Computed values

SnGeSb2Te5 (space group Cm, monoclinic), (010)-oriented surface, 6.2 Å film / DFT-PBE / VBM depth below vacuum 4.53 eV
B2NP (space group R3m, rhombohedral), (11-20)-oriented surface, 7.2 Å film / vdW-DF / VBM depth below vacuum 5.18 eV
B1 ZnO, (110)-oriented surface, 9.0 Å film / PBEsol+D3(BJ) / VBM depth below vacuum 4.94 eV [measured: ZnO (P63mc): ionisation energy 8 eV (approximate)]
fluorite-type SrF2, (110)-oriented surface, 10.2 Å film / DFT-r2SCAN / VBM depth below vacuum 6.79 eV [measured: SrF2 (Fm-3m): ionisation energy 10.96 eV (printed as work function, Fermi energy plus half the gap)]
zinc-blende AlAs (space group F-43m), (110) surface, 4.1 Å film / HSE06@PBE / VBM depth below vacuum 6.07 eV [measured: AlAs (F-43m): ionisation energy 6 eV]
CsCuO (space group Cmcm, orthorhombic), (100)-oriented surface, 11.8 Å film / rev-vdW-DF2 / VBM depth below vacuum 2.46 eV
Mg2BeCd2Te5 (space group R3m), (11-20) surface, 4.5 Å film / r2SCAN+rVV10 / VBM depth below vacuum 6.02 eV
NaLiSe (space group F-43m, cubic), (110)-oriented surface, 4.6 Å film / SCAN (remark: doubtful: the cells may differ in a second way, such as a distortion that only some of them made, so their differences needn't come from the stated change) / VBM depth below vacuum 4.50 eV